- Be2Ga2O5 [C2/c]: r2SCAN B$_{0}$ 200 GPa
- zircon-type neodymium chromate(V): PBE B$_{0}$ 113 GPa
- RbPbI$_{3}$ (rubidium lead iodide) [Pnma]: r2SCAN+rVV10 B$_{0}$ 17 GPa
- Tm2Mg3S5 [R-3m]: PBE B$_{0}$ 82 GPa
- CaCo$_{2}$N$_{2}$ (calcium cobalt nitride) [Immm]: r2SCAN B$_{0}$ 143 GPa
- Eu$_{2}$PCl [R$\bar{3}$m]: r2SCAN B$_{0}$ 36 GPa
- BeAl$_{2}$TiO$_{6}$ (beryllium aluminum titanium oxide) [P$\bar{1}$]: r2SCAN B$_{0}$ 216 GPa
- TiNbC$_{2}$ (titanium niobium carbide) [I4$_{1}$/amd]: r2SCAN B$_{0}$ 290 GPa
- DyNi4B [P6/mmm]: PBE B$_{0}$ 160 GPa
- Sc2BC2 [I4/mmm]: r2SCAN B$_{0}$ 148 GPa
- HfCo2Si2 [I4/mmm]: PBE B$_{0}$ 191 GPa
- CrB-type nickel monoboride: PBE B$_{0}$ 260 GPa
- Mn$_{2}$Ni$_{2}$N (manganese nickel nitride) [P4/mmm]: r2SCAN B$_{0}$ 176 GPa
- LaRu$_{2}$Al$_{2}$B (lanthanum ruthenium aluminum boride) [P4/mmm]: r2SCAN B$_{0}$ 139 GPa
- ScAsO4 [P21/c]: PBE B$_{0}$ 177 GPa
- CaWO$_{4}$ (calcium tungstate) [P2/c]: r2SCAN B$_{0}$ 84 GPa; vs observed: CaWO4 (tetragonal, I41/a): bulk modulus = 77.28 GPa (295 K, adiabatic, Hill average of single-crystal elastic constants)